hydrogen interstitial (H_i) in a-In-Ga-Mg-O with In:Ga:Mg = 1:1:1, mean over sites / r2SCAN (remark: a learned potential made the glass; not checked against measurements; some of its traps are shallow in r2SCAN, and may ionise in a larger cell) / ΔE(hydride → OH beside 2 trapped e⁻, q = -1) -0.44 eV